Calculated properties

hcp Ru (P6_3/mmc), niobium–vacancy pair moving on the ruthenium sublattice, path: the lowest for long-range travel
functional: DFT (r2SCAN)
E_m: 2.45 eV

ion-pair dissociation of gaseous Zn(O2CH) into Zn⁺ and O2CH⁻ by electron impact
functional: B2GP-PLYP-D3(BJ)//ωB97X-D3(BJ)
remark: not checked against measurements
thermodynamic threshold energy at 0 K: 7.98 eV

underdense amorphous InGaZnO4 of density 5.53 g/cm³, 13 non-hydroxyl O atoms (those within 4 Å of the defect) at interstitial H (charge +1; as a hydroxyl; nearest metals Ga at 2.3 Å, In at 2.8 Å, In at 2.9 Å, In at 3.2 Å and In at 3.3 Å)
functional: DFT (r2SCAN)
remark: not checked against measurements; a learned potential made the glass; without the cell's charged background, about 0.2 eV higher per unit of positive charge
initial-state ⟨E_B(defect) − E_B(no defect)⟩ for the O 1s level of the same atoms: 0.14 eV

amorphous phase of In-Ga-Zn-O with 1:3:6 cation stoichiometry, O atom (neighbours Zn at 1.88 Å (which has 4 O), Zn at 2.00 Å (5 O), Zn at 2.05 Å (4 O), In at 2.16 Å (6 O)), defect-free, quenched sample 4, rearranged to a lower-energy structure, broadened by 1 eV, energy axis aligned to the experimental ZnO peak
functional: r2SCAN with half a core hole
remark: not checked against measurements; a learned potential made the glass
O K-edge XAS peak cross-section (1st of 3 peaks): 0.92 Mb
peak absorption cross section at the oxygen K edge (2nd peak out of 3): 1.08 Mb
O K-edge NEXAFS cross section at the 3rd of 3 maxima: 0.51 Mb

CaPt5 (P6/mmm), (10-10) top surface, current along [0001], single crystal with fully diffuse surfaces
functional: r2SCAN + a Boltzmann size-effect model
remark: not checked against measurements; its bulk resistivity comes from a calculation that missed its lab check
ρ_film (5 nm, 295 K): 17.2 μΩ-cm
ρ_film (10 nm, 295 K): 15.5 μΩ-cm
ρ_film (20 nm, 295 K): 14.5 μΩ-cm

reactant complex of the gas-phase reaction Si(CH3)2(N(CH3)2)2 + B(OH)(OSiH3)2 → Si(CH3)2(N(CH3)2)(OB(OSiH3)2) + HN(CH3)2, singlet; second reactant: a molecular model of boron's hydroxyl; surface modeled: silica
functional: PBE0-D3(BJ)//ωB97X-D3(BJ)
remark: not checked against measurements
H_rel (298 K, separated reactants as zero): -42.0 kJ/mol

zinc-blende InP, Sc_In, neutral defects at 1e20 cm⁻³
functional: PBEsol (partly with r2SCAN force constants) + T-matrix and Boltzmann transport
remark: the same calculation in r2SCAN missed its lab check
lattice thermal conductivity at 300 K with defect scattering from the mass difference only: 32.8 W/(m K)
phonon thermal conductivity at 300 K with defect-induced force-constant changes but no mass difference: 25.7 W/(m K)

amorphous phase of In-Ga-Zn-O with 5:1:6 cation stoichiometry, non-defective
functional: LAK ΔSCF on r2SCAN geometries
remark: such values missed their lab check; a learned potential made the glass
change in the mean binding-energy difference O 1s less Ga 2p (relative to crystalline β-Ga2O3, mean over 4 quenched samples): -0.43 eV
change in the mean binding-energy difference O 1s less Ga 2p (relative to crystalline β-Ga2O3, lowest of 4 quenched samples): -0.52 eV
change in the mean binding-energy difference O 1s less Ga 2p (relative to crystalline β-Ga2O3, highest of 4 quenched samples): -0.24 eV
1σ scatter of the shift in mean BE(O 1s) − mean BE(Ga 2p) over 4 quenched structures: 0.13 eV
change in the mean binding-energy difference O 1s less In 3d (relative to crystalline In2O3, mean over 4 quenched samples): -0.05 eV
change in the mean binding-energy difference O 1s less In 3d (relative to crystalline In2O3, lowest of 4 quenched samples): -0.07 eV

bare (111) face of Pt, one impact of a neutral 6.8 eV Xe atom, angle to normal: 30°, impact parameters: 1.38 Å and 1.69 Å (two top-layer Pt atoms), slab temperature: 0 K, depth origin: topmost host atom, positive downward
functional: r2SCAN molecular dynamics
remark: one trajectory, not a mean
E_kin of the slab at 118.7 fs: 1.52 eV
E_kin of the slab at 154.7 fs: 2.04 eV
E_kin of the slab at 190.7 fs: 1.80 eV
E_kin of the slab at 226.7 fs: 1.19 eV
E_kin of the slab at 298.7 fs: 1.40 eV
E_kin of the slab at 334.7 fs: 1.94 eV

amorphous sp²-bonded BN, one HF molecule, at one cell's lowest site, centred 2.66 Å from the nearest atom of the undisturbed glass, closest contact H to N 1.68 Å, at rest
functional: r2SCAN+rVV10
remark: the glass is a bond-switching model; for the intact gas, which may also react with the glass
net Bader charge on the molecule: -0.09 e
guest molecule bond length: 0.977 Å
max. glass-atom displacement: 0.06 Å
glass strain energy: 0.06 eV

gaseous BeH2, name: beryllium dihydride
functional: ωB97M-V//ωB97X-D3(BJ)
proportion of H 1s character in the vertically ionised molecular orbital: 93 %
weight of the vertical-ionisation hole orbital outside the span of the occupied free-atom shells: 7 %
√⟨r²⟩ of the orbital emptied upon vertical ionization: 1.5 Å

polar orthorhombic (Pca21) Hf0.5Zr0.5O2 with Fe on 6.25% of the cation sites and compensating vacancies on 1.56% of the O sites, stress-free, one quasi-random Hf15Zr15Fe2O63 cell
functional: hybrid DFT (HSE06)
mean static k value at fixed strain: 23.3
static k value along the long a-axis at fixed strain: 19.6
ε_22^S (static): 24.7
ε_cc(0) at fixed strain, c being the polar axis: 25.7

the aqueous cleavage of the Si-N bond of Si(NH2)3-NHBH2 (a cluster model of SiBN) by acid hydrolysis with H3O⁺, 3 further explicit waters, etchant at 1 mol/L, associative path
functional: r2SCAN-D4/SMD//B3LYP-D4
remark: this method missed its lab check; probably overstates the barrier, as another protonated group would leave first; ωB97M-V's Si-N barriers are far below those from measured etch rates
Gibbs free energy of activation ΔG‡ at 25 °C for the greatest climb from the reactants or any previously reached minimum: 107.4 kJ/mol
log10 of the pseudo-first-order Eyring rate constant per bond in s⁻¹ at 25 °C and 1 mol/L etchant: -6.0

an adlayer of (CH3)3CN on Si-terminated NbSi2(10-12), 1.53 nm² cell
functional: rev-vdW-DF2
work function at a coverage of 0.7 per nm²: 4.57 eV
average QTAIM (Bader) charge per adsorbate at 0.7 nm⁻²: -1.28 e
work function at a coverage of 1.3 per nm²: 4.19 eV
average QTAIM (Bader) charge per adsorbate at 1.3 nm⁻²: -1.30 e
work function at a coverage of 2.0 per nm²: 3.87 eV
average QTAIM (Bader) charge per adsorbate at 2.0 nm⁻²: -1.36 e

otherwise clean AlN(11-20), reaction NH2* → NH* + H* (decomposition of an adsorbed fragment; the group's H moves to a surface N atom that is three or more bonds from its site, and its N atom bonds to a surface Al atom that is two bonds from its site) at two bonded surface atoms (Al-NH2 and N-H), 1.07 nm² cell
functional: rev-vdW-DF2//r2SCAN+rVV10
remark: not checked against measurements
reaction energy: 1.51 eV

bare m-WO3(001) surface, ordered monolayer of the phosphonic acid C11H25O3P (R-PO(OH)2 → RPO3H* + H*, R = undecyl, H* on a surface anion), 1-molecule cell, 1.84 molecules/nm²
functional: rev-vdW-DF2
remark: protons moved, so the layer isn't quite the equation's product
total number of gauche linkages in the tails: 0 per cell
average number of bonds to the surface: 1 per molecule
O–W adsorption bond length (O of the molecule, W of the surface): 2.14 Å